First-principles data

Hf3O3N2 (Cmcm), N on O's site, site 4c at 0 0.75 0.25, in the growth that favours it most
functional: r²SCAN with HSE06 band edges
remark: further charges may be stable
formation energy E_f of the defect with charge -1 for a Fermi level at the top of the valence band: 2.37 eV

BaZn2Si2O7 (Cmcm), Ba on Zn's site, in the growth that favours it most
functional: r²SCAN with HSE06 band edges
formation energy E_f of the defect with charge +1 for a Fermi level at the top of the valence band: 1.44 eV
formation energy E_f of the defect with charge 0 for a Fermi level at the top of the valence band: 2.14 eV

monoclinic Sr₂Zr₃O₈ (C2/m, #12), native O interstitial, in the growth that favours it most
functional: r²SCAN with HSE06 band edges
remark: further charges may be stable
formation energy E_f of the defect with charge +3 for a Fermi level at the top of the valence band: -0.57 eV
formation energy E_f of the defect with charge +2 for a Fermi level at the top of the valence band: -0.12 eV
formation energy E_f of the defect with charge +1 for a Fermi level at the top of the valence band: 0.70 eV

orthorhombic Sr₃WN₄ (Pmn2₁, #31), W vacancy, in the growth that favours it most
functional: r²SCAN with HSE06 band edges
formation energy E_f of the defect with charge +2 for a Fermi level at the top of the valence band: 1.71 eV